DFT results

Q: What does r2SCAN+rVV10 give for triclinic Re<sub>3</sub>Se<sub>3</sub>SBr [P-1, triclinic]?
A: The net spin moment is 0.00 μ_B/atom.

Q: What does GGA-PBE give for orthorhombic Mg<sub>2</sub>PtZnIn<sub>2</sub> [F222, orthorhombic]?
A: The net spin moment is 0.00 μ_B/atom.

Q: What does r²SCAN give for orthorhombic MgVO<sub>3</sub> [Pnma, orthorhombic]?
A: The net spin moment is 0.20 μ_B/atom.

Task: estimate the r²SCAN result for triclinic Li<sub>2</sub>UMo<sub>2</sub>O<sub>10</sub> [P-1, triclinic].
Answer: net spin moment 0.00 μ_B/atom

Task: estimate the r2SCAN+rVV10 result for Cs2LiAgCl6 [I4/mmm].
Answer: net spin moment 0.00 μ_B/atom

Q: What does r²SCAN give for monoclinic Co<sub>4</sub>SiP<sub>3</sub> [Pm, monoclinic]?
A: The net spin moment is 0.05 μ_B/atom.

Task: estimate the r2SCAN+rVV10 result for monoclinic Mg<sub>10</sub>O<sub>10</sub>S [P2, monoclinic].
Answer: net spin moment 0.00 μ_B/atom

Q: What does r2SCAN+D4 give for gamma-CuI [F-43m, cubic]?
A: The net spin moment is 0.00 μ_B/atom.

Q: What does r²SCAN give for hexagonal CaCo<sub>2</sub>MnO<sub>6</sub> [P-6c2, hexagonal]?
A: The net spin moment is 0.30 μ_B/atom.

Task: estimate the r2SCAN+rVV10 result for rhombohedral RbLiSb<sub>2</sub>O<sub>6</sub> [R-3, rhombohedral].
Answer: net spin moment 0.00 μ_B/atom

Q: What does r²SCAN give for YFe5Pt4 [Cmmm]?
A: The net spin moment is 1.61 μ_B/atom.

Task: estimate the GGA-PBE result for tetragonal YFeSi [P4/nmm, tetragonal].
Answer: net spin moment 0.00 μ_B/atom